First-principles data

r2SCAN predicts that a C_Al-O_i pair in alpha-alumina in R-3c (remark: the host may rearrange around C_Al–O_i(+3)) has a binding energy (positive if they attract) (C_Al(+2) + O_i(+1) → C_Al–O_i(+3)) of 1.11 eV.
HSE06 gives C on O's site next to Ge on Zr's site in monoclinic ZrO2 in P21/c a binding energy (positive if they attract) (Fermi level at mid-gap) of 2.59 eV and a binding energy (positive if they attract) (between neutral defects) of 2.01 eV.
r2SCAN gives C on O's site next to Hf on Si's site in alpha-quartz SiO2 in P3221 (remark: C_O–Hf_Si(+1) may not be converged; the host may rearrange around C_O–Hf_Si(+1)) a binding energy (positive if they attract) (C_O(+1) + Hf_Si(0) → C_O–Hf_Si(+1)) of 0.93 eV.
PBE0 predicts that a Mg_In-Mg_In pair in bixbyite indium oxide in Ia-3 has a binding energy (positive if they attract) (Mg_In(0) + Mg_In(0) → Mg_In–Mg_In(0)) of 1.39 eV and a binding energy (positive if they attract) (Mg_In(-1) + Mg_In(-1) → Mg_In–Mg_In(-2)) of -0.43 eV.
PBE0 gives a Sr_Hf-Sr_Hf pair in polar orthorhombic hafnium oxide in Pca21 a binding energy (positive if they attract) (Sr_Hf(0) + Sr_Hf(0) → Sr_Hf–Sr_Hf(0)) of 0.25 eV, a binding energy (positive if they attract) (Sr_Hf(-1) + Sr_Hf(0) → Sr_Hf–Sr_Hf(-1)) of 0.62 eV, a binding energy (positive if they attract) (Sr_Hf(-2) + Sr_Hf(0) → Sr_Hf–Sr_Hf(-2)) of 0.56 eV and a binding energy (positive if they attract) (Sr_Hf(-2) + Sr_Hf(-2) → Sr_Hf–Sr_Hf(-4)) of -0.60 eV.
HSE06 gives a Si_Hf-V_Hf pair in monoclinic ordered Hf0.5Zr0.5O2 in Pc (ordered arrangement of the alloy atoms) (remark: the host may rearrange around Si_Hf–v_Hf(-1); the host may rearrange around v_Hf(-1); v_Hf can rearrange into a lower defect) a binding energy (positive if they attract) (Si_Hf(0) + v_Hf(-1) → Si_Hf–v_Hf(-1)) of 1.06 eV.
r2SCAN predicts that a Ge_Si-P_Si pair in beta-silicon nitride in P63/m (remark: Ge_Si–P_Si(-5) has rearranged away from the named sites; some electrons of Ge_Si–P_Si(-5) may be the host's own; Ge_Si–P_Si(-5) may not be converged; some electrons of P_Si(-3) may be the host's own) has a binding energy (positive if they attract) (Ge_Si(-2) + P_Si(-3) → Ge_Si–P_Si(-5)) of -1.64 eV.
HSE06 predicts that a C_Si-C_i pair in 4H-silicon carbide has a binding energy (positive if they attract) (Fermi level at the valence band's top) of 3.83 eV, a binding energy (positive if they attract) (Fermi level at mid-gap) of 3.66 eV, a binding energy (positive if they attract) (Fermi level at the conduction band's bottom) of 3.11 eV and a binding energy (positive if they attract) (between neutral defects) of 3.61 eV.
HSE06 gives a Cd_Ga-F_i pair in wurtzite gallium nitride in P63mc (remark: Cd_Ga–F_i can rearrange into a lower defect; F_i can rearrange into a lower defect) a binding energy (positive if they attract) (Fermi level at mid-gap) of -0.17 eV, a binding energy (positive if they attract) (Fermi level at the conduction band's bottom) of -0.17 eV and a binding energy (positive if they attract) (between neutral defects) of 0.84 eV.
HSE06 predicts that a vacancy of As next to a vacancy of Ga in zinc-blende GaAs in F-43m (remark: v_As can rearrange into a lower defect; v_Ga can rearrange into a lower defect) has a binding energy (positive if they attract) (Fermi level at the valence band's top) of 1.98 eV, a binding energy (positive if they attract) (Fermi level at mid-gap) of 2.10 eV, a binding energy (positive if they attract) (Fermi level at the conduction band's bottom) of 0.82 eV and a binding energy (positive if they attract) (between neutral defects) of 2.99 eV.
HSE06 gives a F_O-Fe_Ga pair in monoclinic gallium oxide a binding energy (positive if they attract) (F_O(+1) + Fe_Ga(+1) → F_O–Fe_Ga(+2)) of -0.31 eV, a binding energy (positive if they attract) (F_O(+1) + Fe_Ga(0) → F_O–Fe_Ga(+1)) of 0.01 eV and a binding energy (positive if they attract) (F_O(+1) + Fe_Ga(-1) → F_O–Fe_Ga(0)) of 0.75 eV.
HSE06 predicts that As on Ge's site next to Bi on Ge's site in diamond-cubic Ge in Fd-3m has a binding energy (positive if they attract) (As_Ge(+1) + Bi_Ge(+1) → As_Ge–Bi_Ge(+2)) of -0.34 eV and a binding energy (positive if they attract) (As_Ge(+1) + Bi_Ge(+1) + 2 e⁻ → As_Ge–Bi_Ge(0)) of 0.52 eV.
HSE06 gives a Ge_Al-Ti_Al pair in wurtzite aluminum nitride a binding energy (positive if they attract) (Fermi level at the valence band's top) of -0.57 eV, a binding energy (positive if they attract) (Fermi level at mid-gap) of -0.57 eV, a binding energy (positive if they attract) (Fermi level at the conduction band's bottom) of 0.23 eV and a binding energy (positive if they attract) (between neutral defects) of 0.91 eV.
HSE06 gives Y on Zr's site next to interstitial H in ZrSiO4 in I41/amd a binding energy (positive if they attract) (Fermi level at the valence band's top) of 0.14 eV, a binding energy (positive if they attract) (Fermi level at mid-gap) of 0.46 eV, a binding energy (positive if they attract) (Fermi level at the host's own trapped electron's level) of -0.23 eV and a binding energy (positive if they attract) (between neutral defects) of 5.99 eV.